Calculated properties

underdense amorphous InGaZnO4 of density 5.24 g/cm³, O atom (bonded to 1 In, 2 Ga and 1 Zn; 3.37 Å from the defect) at interstitial H (charge +1; as a hydroxyl; nearest metals Ga at 2.5 Å, Zn at 2.5 Å, Zn at 2.9 Å, In at 3.1 Å and In at 3.4 Å)
functional: r2SCAN
remark: not checked against measurements; a learned potential made the glass; without the cell's charged background, about 0.2 eV higher per unit of positive charge; with the core hole its sign may differ
initial-state ΔBE(O 1s) vs. the O mean in the defect-free film: -0.01 eV
defect-induced initial-state shift in the O 1s binding energy of the same atom: 0.02 eV